Simulation summary

With DFT (PBE), we obtain for goethite (iron(III) oxyhydroxide) a net magnetization of 0.00 μ_B/atom.
With hybrid DFT (HSE06), we obtain for Ba2PbWO6 (I4/m) a net magnetization of 0.00 μ_B/atom.
Calculations on BiNa6As (P-6m2) with hybrid DFT (HSE06) yield a net magnetization of 0.00 μ_B/atom.
Calculations on ordered NaI0.25Cl0.75 (Cmcm) with DFT (PBE) yield a net magnetization of 0.00 μ_B/atom.